Formula, Space group, System, Functional, Remark, Result
Ti2AsTe2, "R-3m, rhombohedral", -, optB86b-vdW, -, density 6.26 g/cm³; energy above competing phases -9 meV/atom; states at Fermi level 0.50 per eV per atom
Ni2Te, P4/nmm, -, r2SCAN+rVV10, -, density 9.33 g/cm³; energy above competing phases 94 meV/atom; cohesive energy 4.15 eV/atom; states at Fermi level 0.75 per eV per atom
PbNiB2O6, "R-3, rhombohedral", start: r²SCAN, spin-polarised G₀W₀@r2SCAN, -, margin from the conduction edge up to the lowest empty d level by G0W0 from r2SCAN 2.44 eV
NiPdSi2, P21/m, (011) surface, "BEEF-vdW, on RPBE's structures", -, adsorption energy of H by BEEF-vdW -0.56 eV; adsorption energy of CO by BEEF-vdW -0.55 eV; adsorption energy of H less that of CO by BEEF-vdW 0.00 eV
ordered In0.875Al0.125As, "F-43m, cubic", -, HSE, -, "complexity factor of the holes in HSE06 1.9; hole mass in HSE06, in the lightest direction 0.49 mₑ; hole mass in HSE06, in the heaviest direction 0.49 mₑ; least vertical distance from the holes' band to the next, near its edge, in HSE06 0.00 eV; assured complexity factor of the holes in HSE06 1.9; assured density-of-states mass of the holes in HSE06 0.75 mₑ"
Hf3C2Sb, "P63/mmc, hexagonal", -, r²SCAN, -, volume 15.7 Å³ per atom
Ga8Zn3Ca3(1 2 3), "Immm, orthorhombic", -, RPBE, relaxed again to a volume 8% larger than its try's, adsorption energy of H by RPBE -0.064 eV; adsorption energy of CO by RPBE -0.34 eV; adsorption energy of H less that of CO by RPBE 0.27 eV
In2Ca2S5(0001), "P-3m1, trigonal", -, r2SCAN+rVV10, -, semilocal electron affinity 4.82 eV; semilocal ionisation energy 5.91 eV